Calculated properties

According to GGA-PBE, a neutral Si vacancy (site 3 of 4) in Si3C2Ge (Pmm2) (24-atom cell) has a density of states within about 0.4 eV of the Fermi level of 0.183 states/eV per atom.